diamond cubic Si in Fd-3m, Bi on Si's site next to interstitial Si, charge 0, Cs symmetry | PBEsol at r²SCAN's lattice (remark: further local modes may be missing) | bond length Si-Si (the shortest at the defect, 64-site cell, one k-point): 2.282 Å
bare Si$_{0.5}$Ge$_{0.5}$(100) slab with surface dimers buckled in a p(2 × 2) pattern, surface Si atom (bonded to 2 Si and Ge, and to I of the adsorbate; 0.6 Å below the adsorbate-free surface's top heavy atom) beside reacted SiH2I2 (split into H2ISi (on Ge and Si) and I (on Si)), adsorbed at a surface density of 0.82 × 10¹⁴ per cm² | r²SCAN+rVV10 (remark: one random arrangement of the alloy; other products may be lower) | bond length Si-Si: 2.36 Å | bond length Si-Ge: 2.47 Å | bond length Si-I (to the adsorbate): 2.49 Å
clean C54 TiSi$_{2}$(001) surface, surface Si atom (bonded to Si and 4 Ti, and to Si of the adsorbate; level with the adsorbate-free surface's top heavy atom; one of 2 alike) beside reacted SiH2Cl2 (split into SiH2 (on Si and Ti) and 2 × Cl (on Ti)), adsorbed at a surface density of 0.64 × 10¹⁴ per cm² | r²SCAN+rVV10 (remark: the thin slab distorts; the surface is metastable, as it has a lower form; other products may be lower) | bond length Si-Si: 2.58 Å | shortest bond length Si-Ti: 2.60 Å | longest bond length Si-Ti: 2.83 Å | bond length Si-Si (to the adsorbate): 2.31 Å
clean (010)-oriented NiSi surface (Pnma convention, b shorter than a and c), surface Si atom (bonded to Si and 3 Ni, and to 2 O of the adsorbate; 0.6 Å above the adsorbate-free surface's top heavy atom) beside reacted RuO4 (split into O3Ru (on Ni and Si) and O (on Si)), adsorbed at a surface density of 0.89 × 10¹⁴ per cm² | r²SCAN+rVV10 (remark: the thin slab distorts; the surface is metastable, as it has a lower form; other products may be lower) | bond length Si-Si: 2.41 Å | shortest bond length Si-Ni: 2.42 Å | longest bond length Si-Ni: 2.55 Å | shortest bond length Si-O (to the adsorbate): 1.65 Å | longest bond length Si-O (to the adsorbate): 1.69 Å
gallium arsenide GaAs, defect pair of Si at the Ga position and Si at the As position, charge state 0, C_3v symmetry | PBEsol at r²SCAN's lattice | bond length Si-Si (at the defect, 64-site cell, one k-point): 2.350 Å